[HSE06 on r2SCAN+rVV10 geometries] free-standing Hf0.5Zr0.5O2 slab (parent phase: polar orthorhombic Pca21, orientation: (101), cation layers: 8), spontaneous polarization along c, Hf and Zr on alternating atomic planes, substitutional NH on O sites at 3 per 37 Å² of each surface (remark: not checked against measurements; includes the effect of the field from its faces' net charge; the bare film is only metastable; it may have no barrier to the lower form; only metastable): reaction energy ΔE per replacement of O with NH on the pristine film, consuming NH3 and releasing H2O (negative if favourable) = 0.864 eV